[hybrid DFT (HSE06)] Mg₂BaO₃ in Cmc2₁, orthorhombic: computed smallest direct gap = 5.14 eV, computed energy gap including spin-orbit interaction = 5.04 eV, ρ = 4.30 g/cm3, signed distance to the hull of all other phases (positive above) = 76 meV/atom